Simulation summary

Task: estimate the optB86b-vdW result for the (101) surface of Mg2NbPd3 in P4/mmm (14.1 Å film).
Answer: theoretical electronic band gap 0.00 eV

Q: What does r2SCAN+D3(BJ)-ATM give for a phosphorus atom occupying a sulfur lattice site (P_S) in AgCu2GaS4 in I-42m (1 in 16) (remark: doubtful: it includes the strain energy of another functional's geometry)?
A: The substitutional energy is 1.32 eV.

Task: estimate the WC result for Zn5Te3Se2 in C2.
Answer: m_h* (harmonic average over directions) 0.216 m_e

Task: estimate the N12-SX result for the (100) surface of In4AlAs5 in I-4 (14.2 Å film).
Answer: theoretical lowest direct bandgap 1.539 eV

Q: What does SCAN+rVV10 give for In2Al3GaN6 in Pm (remark: doubtful: it includes the strain energy of another functional's geometry)?
A: The alloy formation enthalpy from the Pmn21 parent compounds InGa2N3 and InAl2N3 is -4.683 meV/atom.

Task: estimate the r2SCAN result for the (100) surface of Cu7Al3 in C2/m (12.8 Å film).
Answer: DOS near E_F (about ±0.2 eV) 0.341 states/eV per atom

Q: What does PBEsol+D3(BJ) give for In3Ga21Te10Br2S12 in P31m (middle pair) (remark: doubtful: it includes the strain energy of another functional's geometry)?
A: The pair binding energy (negative = bound) is 0.206 eV.

Q: What does HSE06 give for the (11-20) surface of Ga4AlPSb4 in R3m (4.2 Å film)?
A: The CBM depth below vacuum is 3.59 eV.

Task: estimate the r2SCAN result for a rhenium atom occupying a titanium lattice site (Re_Ti) in B1 TiC (1 in 16).
Answer: DOS near E_F (about ±0.4 eV) 0.254 states/eV per atom

Task: estimate the LDA result for the (010) surface of YWO4 in C2/c (16.4 Å film) (remark: doubtful: it includes the strain energy of another functional's geometry).
Answer: surface energy γ 1.18 J m⁻²

Q: What does r2SCAN give for Al3BAsP3 in Cm?
A: The volume per atom is 18.7 Å3/atom.

Q: What does r2SCAN+SOC give for the (101) surface of TaNb4Si3 in I4/mcm (9.0 Å film)?
A: The vacuum work function is 3.97 eV.

Task: estimate the r2SCAN+rVV10 result for Ti11PbAl4O2 in Pm (far pair).
Answer: theoretical energy gap between occupied and unoccupied states 0.000 eV

Q: What does r2SCAN give for NdTlS2 in R-3m?
A: The maximum local spin moment is 2.738 μ_B.

Task: estimate the r2SCAN+D3(BJ)-ATM+SOC result for a lanthanum atom occupying a barium lattice site (La_Ba) in Ba2SrS3 in P-3m1 (1 in 18).
Answer: theoretical widest band gap in the vicinity of the Fermi level 2.542 eV and theoretical energy gap between occupied and unoccupied states 0.000 eV

Task: estimate the PBEsol result for Li2In4Bi2Se3S in C2.
Answer: Voigt–Reuss–Hill shear modulus 13.27 GPa, modulus of elasticity (Hill average) 35.09 GPa, maximum zone-centre vibrational frequency of the computational cell 366.1 cm⁻¹, alloy formation enthalpy from the I-4m2 parent compounds LiIn2BiSe2 and LiIn2BiS2 -0.019 meV/atom, Hill-averaged Poisson ratio 0.323 and v_L (polycrystal) 3.009 km/s

Q: What does HSE03 give for the (110) surface of SrYAgSSe2 in Cmcm (7.8 Å film)?
A: The theoretical lowest direct bandgap is 2.597 eV.

Task: estimate the PBEsol result for a neutral As vacancy in Ba2HgAsBi in Cc (30-atom cell, from the pure elements) (remark: doubtful).
Answer: energy of formation 1.43 eV

Q: What does HSEsol give for Ru2PtNiAl4 in P4mm?
A: The DOS near E_F (about ±0.4 eV) is 0.240 states/eV per atom.

Q: What does LDA give for the (010) surface of Ti3Se in Cmcm (14.1 Å film)?
A: The DOS near E_F (about ±0.2 eV) is 1.182 states/eV per atom.

Task: estimate the SOGGA result for the (101) surface of MgY8S4 in I4/m (7.3 Å film) (remark: doubtful: it includes the strain energy of another functional's geometry).
Answer: surface energy γ 1.27 J m⁻²

Q: What does SCAN+rVV10 give for the neutral indium vacancy (V_In) (site 1 of 2) in In2Ga3PSb4 in Cm (30-atom cell, from the pure elements) (remark: doubtful: it includes the strain energy of another functional's geometry)?
A: The energy of formation is 1.71 eV.

Q: What does MGGAC give for the (001) surface of NbVB in I4/mmm (19.5 Å film)?
A: The DOS near E_F (about ±0.2 eV) is 0.615 states/eV per atom.

Q: What does MS0 give for the neutral barium vacancy (V_Ba) in BaPd2Al in R-3m (52-atom cell)?
A: The DOS near E_F (about ±0.4 eV) is 0.446 states/eV per atom.

Q: What does HSE12 give for Mg3Hf2TiPd6 in Cmmm?
A: The DOS near E_F (about ±0.4 eV) is 0.431 states/eV per atom.

Task: estimate the r2SCAN result for the neutral silicon vacancy (V_Si) in Sc4Ga3Si in Pmm2 (32-atom cell).
Answer: DOS near E_F (about ±0.4 eV) 0.743 states/eV per atom

Task: estimate the r2SCAN-L result for a neutral Pt-on-Co antisite in TiCoPtAl in R3m (32-atom cell) (remark: doubtful: the moment doesn't fit the electron count, so bands are partly filled on this k-mesh).
Answer: theoretical energy gap between occupied and unoccupied states 0.000 eV

Q: What does HSE06 give for Sc6HfZrO12 in Pm?
A: The volume per atom is 11.0 Å3/atom.

Q: What does r2SCAN give for the (0001) surface of Hf3ZrIn3 in P63/m (5.0 Å film)?
A: The vacuum work function is 4.05 eV.

Task: estimate the LDA result for the (100) surface of Ga5NAs4 in Imm2 (5.8 Å film).
Answer: CBM depth below vacuum 4.76 eV

Task: estimate the PET-OMat-S (machine-learned potential) result for the (010) surface of GaAlAsSb in Pmc2_1 (14.4 Å film).
Answer: surface energy γ 0.41 J m⁻²

Task: estimate the PBEsol result for Zr5GaCdIn in Ima2.
Answer: volume per atom 20.8 Å3/atom